{"formula": "amorphous In-Ga-Zn oxide (In:Ga:Zn = 5:1:6)", "case": "O atom (neighbours Ga at 1.90 Å (which has 4 O), Zn at 2.01 Å (4 O), In at 2.08 Å (5 O), Zn at 2.18 Å (5 O)), defect-free, quenched sample 5", "xc": "LAK ΔSCF on r2SCAN geometries", "remark": "not checked against measurements; a learned potential made the glass", "core-level O 1s binding-energy shift (relative to its element's mean in the defect-free film) [eV]": 0.63}